crystal  space group  system  method  remark  result
LuNb6Cl18  R-3, No. 148  -  r2SCAN+rVV10  without LO-TO splitting  highest zone-center phonon 379 cm⁻¹
Ca2NiPtO6  P21/c, No. 14  temp. 600 K  r2SCAN+U  -  median free path (heat carriers) 10 nm; median speed (heat carriers) 2.9 km/s; median lifetime (heat carriers) 3.0 ps
Ba3MnSb2O6  P-3m1  -  r2SCAN+U  -  rms displacement at 298 K (O, c) 0.102 Å; rms displacement at 298 K (O, perpendicular to c) 0.107 Å
Ba2ZnSb2  Ibam, No. 72  holes in the valence band  r2SCAN + SOC  The undoped crystal's own electrons and holes change the coefficient by 10 μV/K or more up to 10¹⁹ per cm³ at 600 K and up to 10¹⁹ at 900 K, and the second set's often at heavier doping and lower temperature too. Those values hang on the gap, and on giving electrons and holes the same relaxation time. r2SCAN usually makes a gap too narrow. HSE06 gives these bands a gap of 0.58 eV  Seebeck coefficient at 600 K (doping 1e+18 per cm³) 219 μV/K; Seebeck coefficient at 600 K (doping 1e+19 per cm³) 356 μV/K; Seebeck coefficient at 600 K (doping 1e+20 per cm³) 192 μV/K; Seebeck coefficient at 600 K (doping 1e+21 per cm³) 74 μV/K
Sr4RhTaO8  Cmmm, No. 65  conduction-band electrons  HSE06 + SOC  -  highest power factor over relaxation time (300 K) 9.0 ×10¹⁰ W/(m K² s); highest power factor over relaxation time (600 K) 17 ×10¹⁰ W/(m K² s); highest power factor over relaxation time (900 K) 25 ×10¹⁰ W/(m K² s)
wurtzite gallium phosphide  -  -  r²SCAN  -  non-polar reference's energy above the crystal 401 meV/atom
Ti2GeSi  P21/m, No. 11  temp. 300 K  r²SCAN  metallic, and in good metals electrons carry most of the heat; the lattice part leaves out scattering by electrons, so may be too high  electronic thermal conductivity by Wiedemann Franz at 300 K 27 W/(m K); lattice thermal conductivity (a) 16 W/(m K); lattice thermal conductivity (b) 20 W/(m K); lattice thermal conductivity (c) 16 W/(m K)
In7Te10  R32, No. 155  -  r2SCAN+rVV10  -  rms displacement along one axis at 298 K (In) 0.138 Å; rms displacement along one axis at 298 K (Te) 0.146 Å
CsKSiSeS2  C2/m, No. 12  temp. 300 K  r2SCAN+rVV10  -  frequency below which heat is carried (50%) 29 cm-1; frequency below which heat is carried (90%) 68 cm-1
Tl6SBr4  P4/mnc  -  r2SCAN+rVV10 and r2SCAN  -  electron Frohlich coupling 1.69; electron polaron binding 30 meV; electron polaron mass 0.41 m_e; hole Frohlich coupling 1.91; hole polaron binding 34 meV; hole polaron mass 0.49 m_e
Mn2SiSe4  Pnma, No. 62  -  r²SCAN  -  mean phonon frequency (Mn) 129 cm-1; mean phonon frequency (Si) 357 cm-1; mean phonon frequency (Se) 142 cm-1
KPaAs2  R-3m, No. 166  -  r2SCAN+rVV10  -  mean on site force constant (K) 33 N/m; mean on site force constant (Pa) 195 N/m; mean on site force constant (As) 101 N/m
YAs3O9  Cc, No. 9  -  r²SCAN  -  powder d 1.13 pm/V; largest d with pump and harmonic polarised alike 1.89 pm/V; Miller ratio 0.204 pm/V
NaTmS2  R-3m, No. 166  -  r²SCAN  -  highest phonon frequency 315 cm-1; highest longitudinal phonon frequency at gamma 315 cm-1; mean phonon frequency 182 cm-1; Debye temperature of the mean phonon frequency 350 K; widest phonon gap 0 cm-1; zero point energy 33.9 meV/atom
Cu2ZnGeTe3S  Cm, No. 8  -  r2SCAN+rVV10  -  mean phonon frequency 149 cm-1; Debye temperature of the mean phonon frequency 286 K; widest phonon gap 56 cm-1; zero point energy 27.7 meV/atom; isochoric specific heat at 298 K 0.278 J/(g K)
indium disilicate  Fd-3m, No. 227  conduction-band electrons  HSE06 + SOC  -  Seebeck coefficient at 300 K (doping 1e+18 per cm³) -345 μV/K; Seebeck coefficient at 300 K (doping 1e+19 per cm³) -161 μV/K; Seebeck coefficient at 300 K (doping 1e+20 per cm³) -45 μV/K